Calculations on the CF$_{2}$/GaAs(110) adsorption system with a bare substrate (adsorbed without dissociation, 0.74/nm²) with r2SCAN+rVV10 (remark: a bond of the surface opens) yield a shortest C-As bond length between adsorbate and surface of 2.05 angstrom, a shortest C-Ga bond length between adsorbate and surface of 1.98 angstrom and a largest change in C-F bond length on adsorption of 0.078 angstrom.